crystal  symmetry  system  method  binding energy from the Fermi level [eV]  binding energy shift [eV]  initial state part of the shift [eV]  screening part of the shift [eV]
B2 V3  No. 127  V 2p core level, reference: vanadium, in space group 229  DFT (r2SCAN)  512.49  0.39  0.16  0.23